Calculations on a neutral Cu interstitial in Cd5STe4 [Cm] (30-atom cell) with GGA-PBEsol (remark: doubtful: the moment doesn't fit the electron count, so bands are partly filled on this k-mesh) yield a total magnetization of the cell of 0.631 μ_B and a largest local spin magnetic moment μ_spin of 0.043 μ_B.